N2O* on N(CH3)2-precovered Mo(110), 4.5 N(CH3)2 nm⁻², lateral cell area: 1.12 nm² / RPBE//rev-vdW-DF2 (remark: the same calculation in rev-vdW-DF2 missed its lab check on clean surfaces; an adsorbed state may be short-lived; it may split as it lands) / binding energy to the surface (negative if bound): -0.91 eV
CoCp2 adsorbed on Co/Si-terminated CoSi(100) precovered with 3.8 I per nm², lateral cell area: 1.56 nm² / r²SCAN+rVV10//rev-vdW-DF2 (remark: the same calculation in rev-vdW-DF2 missed its lab check on clean surfaces; the search may have missed a lower arrangement of the layer; the slab's lower magnetic state isn't used) / binding energy to the surface (negative if bound): -2.27 eV
H2 adsorbed on Al-terminated RuAl(100) precovered with 20.5 H per nm², 1.07 nm² cell / rev-vdW-DF2 (remark: this method missed its lab check on clean surfaces) / binding energy to the surface (negative if bound): -0.37 eV / coverage-induced change in adsorption energy from the clean surface (positive if weaker): -0.32 eV
HI on I-precovered Ir(111) (5.8 I/nm²), lateral cell area: 1.03 nm² / RPBE//rev-vdW-DF2 (remark: the same calculation in rev-vdW-DF2 missed its lab check on clean surfaces) / binding energy to the surface (negative if bound): -0.08 eV
RhCl(CO)2 adsorbed on a MnP-type RhSi(011) slab (axes b < a < c), Si-terminated and precovered with 12.6 Si per nm², lateral cell area: 1.58 nm² / optB88-vdW//rev-vdW-DF2 (remark: the same calculation in rev-vdW-DF2 missed its lab check on clean surfaces; the surface itself rearranges; an adsorbed state may be short-lived; it may split as it lands; the search may have missed a lower arrangement of the layer) / binding energy to the surface (negative if bound): -3.05 eV / coverage-induced change in adsorption energy from the clean surface (positive if weaker): 0.40 eV
HCOOH/Ru(0001) precovered with hfac at a density of 1.3 nm⁻², 1.59 nm² cell, hfac: hexafluoroacetylacetonate / optB88-vdW//rev-vdW-DF2 (remark: the same calculation in rev-vdW-DF2 missed its lab check on clean surfaces; an adsorbed state may be short-lived) / binding energy to the surface (negative if bound): -1.22 eV
CH3NCCH2 adsorbed on Al-terminated Ni2Al3(10-11) / r²SCAN+rVV10//rev-vdW-DF2 (remark: the same calculation in rev-vdW-DF2 missed its lab check) / binding energy to the surface (negative if bound): -3.40 eV / formation energy E_f with respect to gaseous CH4, NH3 and H2: 2.29 eV
N2O adsorbed on aminated monoclinic HfO2(001), with 3.8 bridging NH2 and 3.8 bridging OH per nm², coverage 0.95 per nm², intact / r²SCAN+rVV10 (remark: not checked against measurements; the surface is metastable, as it has a lower form) / ΔE_ads (negative means binding): -0.39 eV
adsorbed MoCl5 on rutile SnO2(110) after fluorination to 4.7 terminal plus 4.7 bridging F per nm², molecular adsorbate, areal density 0.78 nm⁻² / RPBE-D3//r²SCAN+rVV10 (remark: not checked against measurements; the gap nearly closes, so it's sensitive to the cell and method; depends on the slab's thickness) / ΔE_ads (negative means binding): -0.93 eV
Si2Cl6 on Ge(100)-(2×1) with each dimer atom capped by a single H, molecular adsorbate, areal density 0.78 nm⁻² / r²SCAN+rVV10 (remark: not checked against measurements) / ΔE_ads (negative means binding): -0.50 eV
AlH2I adsorbed on Al-terminated D023-ZrAl3(110) / RPBE//rev-vdW-DF2 (remark: the same calculation in rev-vdW-DF2 missed its lab check) / binding energy to the surface (negative if bound): -1.77 eV / formation energy referenced to solid Al and gas-phase HI and H2: -1.89 eV
OH on Si(100)-(2×1) with each dimer atom capped by a single Br, molecular adsorbate, areal density 0.85 nm⁻² / RPBE-D3//r²SCAN+rVV10 (remark: not checked against measurements; a bond of the surface opens) / ΔE_ads (negative means binding): -2.30 eV
SiH3N(CH3)2 adsorbate on RuSi(110) in the CsCl structure, terminated by both Ru and Si, carrying 12.3 preadsorbed O per nm², lateral cell area: 0.97 nm² / optB88-vdW//rev-vdW-DF2 (remark: the same calculation in rev-vdW-DF2 missed its lab check on clean surfaces; the surface itself rearranges; the layer rearranges into a lower form than its reference; an adsorbed state may be short-lived; it may split as it lands; the search may have missed a lower arrangement of the layer; may include a further rebuilding of the surface) / binding energy to the surface (negative if bound): -0.60 eV
Ta(NtBu)(NEt2)3 adsorbed on bare bixbyite In2O3(111), molecular adsorbate, areal density 0.56 nm⁻² / RPBE-D3//r²SCAN+rVV10 (remark: not checked against measurements) / ΔE_ads (negative means binding): -1.74 eV
SiCl4/CoSi2(111) (Si-terminated, Si precoverage 16.1 nm⁻²), lateral cell area: 1.12 nm² / rev-vdW-DF2 (remark: this method missed its lab check on clean surfaces) / binding energy to the surface (negative if bound): -0.37 eV / coverage-induced change in adsorption energy from the clean surface (positive if weaker): 0.03 eV
Al(dmap)(CH3)2 adsorbed on Al/Cu-terminated η2-CuAl(001) (axes b < c < a), dmap: 1-dimethylamino-2-propoxide / rev-vdW-DF2 (remark: this method missed its lab check) / binding energy to the surface (negative if bound): -1.91 eV / E_f [Al(s)/CH4(g)/H2O(g)/NH3(g)/H2(g) references]: 2.31 eV
Au(111) with adsorbed OH and no other surface species or termination layer, molecular adsorbate, areal density 0.86 nm⁻² / RPBE (remark: the same calculation in r2SCAN+rVV10 missed its lab check; the real surface's reconstruction is left out) / ΔE_ads (negative means binding): -1.66 eV
SiH2Cl2 adsorbed on bare zinc-blende ZnS(110), coverage 0.82 per nm², intact / ωB97M-V//r²SCAN+rVV10 (remark: the same calculation in r2SCAN+rVV10 missed its lab check) / ΔE_ads (negative means binding): -0.67 eV
SiH3Cl* on Si-terminated TaSi2(10-12) precovered by N(CH3)2* at 3.9 nm⁻², lateral cell area: 1.53 nm² / r²SCAN+rVV10//rev-vdW-DF2 (remark: the same calculation in rev-vdW-DF2 missed its lab check on clean surfaces; a pose with a barely broken bond is lower; an adsorbed state may be short-lived) / binding energy to the surface (negative if bound): -0.34 eV
SiMe2(NMe2)2 adsorbed on fluorinated anatase TiO2(101), with 5.2 terminal F and 5.2 bridging F per nm², molecular adsorbate, areal density 0.86 nm⁻² / HSE06-D3//r²SCAN+rVV10 (remark: not checked against measurements; the program warned about an electronic state; the gap nearly closes, so it's sensitive to the cell and method) / ΔE_ads (negative means binding): -0.71 eV
SiMe3Cl adsorbed on hydroxylated monoclinic ZrO2(001), with 7.5 bridging OH per nm², coverage 0.93 per nm², intact / RPBE-D3//r²SCAN+rVV10 (remark: not checked against measurements; at best metastable, as a reacted form is lower in r2SCAN+rVV10) / ΔE_ads (negative means binding): -0.56 eV
HBr adsorption complex on OH-covered amorphous Ta2O5, with 4.7 OH groups/nm², molecular adsorbate, areal density 0.79 nm⁻² / RPBE-D3//r²SCAN+rVV10 (remark: not checked against measurements; one small patch, and a learned potential made the glass; the surface is metastable, as it has a lower form; at best metastable, as a reacted form is lower in r2SCAN+rVV10) / ΔE_ads (negative means binding): -0.53 eV
CH3CH(CH3)OH adsorbed on Rh(111) precovered with 1.9 (Cp) per nm², 1.57 nm² cell / rev-vdW-DF2 (remark: this method missed its lab check on clean surfaces) / binding energy to the surface (negative if bound): -0.69 eV
O3 adsorbate on a substrate-free MoSe2 monolayer, molecular adsorbate, areal density 0.66 nm⁻² / RPBE-D3//r²SCAN+rVV10 (remark: not checked against measurements; the gap nearly closes, so it's sensitive to the cell and method) / ΔE_ads (negative means binding): -0.26 eV
SiCl4 adsorbed on Si-terminated NiSi2(111) precovered with 8.7 Cl per nm², 1.15 nm² cell / rev-vdW-DF2 (remark: this method missed its lab check on clean surfaces; the surface itself rearranges) / binding energy to the surface (negative if bound): -0.34 eV / coverage-induced change in adsorption energy from the clean surface (positive if weaker): 0.07 eV
Mo(C6H6)2/θ-TaN(0001), bare Ta termination, molecular adsorbate, areal density 1.12 nm⁻² / r²SCAN+rVV10 (remark: this method missed its lab check; partly dissociated, with a bond stretched by over 18%; the surface is metastable, as it has a lower form) / ΔE_ads (negative means binding): -5.68 eV
MoCl5 adsorbed on bare TiN(111), ending in Ti, coverage 1.08 per nm², intact / r²SCAN+rVV10 in VASP (remark: this method missed its lab check; may include a change of the slab's magnetic state; the slab's magnetism is unchecked; the slab's magnetism is probably much exaggerated; at best metastable, as a reacted form is lower in r2SCAN+rVV10) / ΔE_ads (negative means binding): -9.14 eV
TaCl5 adsorbed on GaN(0001), with NH2 on three in four of the top Ga atoms and NH3 on the rest, coverage 0.95 per nm², intact / RPBE-D3//r²SCAN+rVV10 (remark: not checked against measurements; the slab has an unscreened polarization field) / ΔE_ads (negative means binding): -0.67 eV
EtSH adsorbed on α-quartz SiO2(0001) with 9.7 F per nm², molecular adsorbate, areal density 0.70 nm⁻² / RPBE-D3//r²SCAN+rVV10 (remark: not checked against measurements) / ΔE_ads (negative means binding): -0.25 eV
SiH2I2 adsorbed on Si-terminated C54 TiSi2(111) with 8.8 × 10¹⁴ atoms/cm² of predeposited Si, lateral cell area: 1.36 nm² / optB88-vdW//rev-vdW-DF2 (remark: the same calculation in rev-vdW-DF2 missed its lab check on clean surfaces) / binding energy to the surface (negative if bound): -0.66 eV
AlCl3 adsorbed on Al-terminated γ-TiAl(110) precovered with 3.7 CH3CH(CH3)O per nm², lateral cell area: 1.37 nm² / rev-vdW-DF2 (remark: this method missed its lab check on clean surfaces; the layer rearranges into a higher form than its reference, and a lower one may exist; an adsorbed state may be short-lived; the search may have missed a lower arrangement of the layer) / binding energy to the surface (negative if bound): -1.66 eV / coverage-induced change in adsorption energy from the clean surface (positive if weaker): 0.34 eV
B2H6 adsorbed on bare hexagonal La2O3(0001), molecular adsorbate, areal density 0.83 nm⁻² / RPBE-D3//r²SCAN+rVV10 (remark: not checked against measurements; at best metastable, as a reacted form is lower in r2SCAN+rVV10) / ΔE_ads (negative means binding): -0.32 eV